Formula & Space group & Case & Theory & Result & experimental value \\
\hline
AgGaGeSe$_4$ & I$\bar{4}$, tetragonal & - & r²SCAN+rVV10 & density 5.41 g/cc; decomposition energy ΔE$_d$ (compound minus competing phases) -15 meV/atom; E$_{coh}$ 3.45 eV per atom & AgGaGeSe4 (tetragonal, I-42d): density 5.389 g/cm³ (calculated from X-ray cell) \\
AsS2 & C2 & - & rev-vdW-DF2 & density 3.40 g/cc; decomposition energy ΔE$_d$ (compound minus competing phases) 3 meV/atom & - \\
BaLa$_2$PtO$_5$ & P4/mbm, tetragonal & - & r²SCAN+rVV10 & density 8.18 g/cc; decomposition energy ΔE$_d$ (compound minus competing phases) -48 meV/atom; E$_{coh}$ 6.41 eV per atom & - \\
Hf$_6$Nb$_{30}$C$_{36}$O & Cm, monoclinic & non-spin-polarized & r2SCAN meta-GGA & density 8.57 g/cc; E$_{coh}$ 7.66 eV per atom; DOS at the Fermi level 0.315 per eV per atom & - \\
beta-LiAl & - & - & r2SCAN meta-GGA & density 1.77 g/cc; decomposition energy ΔE$_d$ (compound minus competing phases) -16 meV/atom; E$_{coh}$ 2.78 eV per atom; DOS at the Fermi level 0.16 per eV per atom & density 1.725 g/cm³ (δ, cubic) \\
Tm$_2$Ni$_{12}$As$_7$ & P$\bar{6}$, hexagonal & - & r2SCAN meta-GGA & density 9.25 g/cc; decomposition energy ΔE$_d$ (compound minus competing phases) -6 meV/atom; DOS at the Fermi level 0.52 per eV per atom & - \\
Pr$_{17}$Dy$_6$ScO$_{36}$ & P1, triclinic & - & r2SCAN meta-GGA & density 6.59 g/cc; decomposition energy ΔE$_d$ (compound minus competing phases) 21 meV/atom & - \\
MnSi$_2$ & P4/mmm, tetragonal & - & r2SCAN meta-GGA & density 4.81 g/cc; decomposition energy ΔE$_d$ (compound minus competing phases) 44 meV/atom; E$_{coh}$ 4.38 eV per atom; DOS at the Fermi level 0.35 per eV per atom & MnSi2 (tetragonal): density 5.24 g/cm³ \\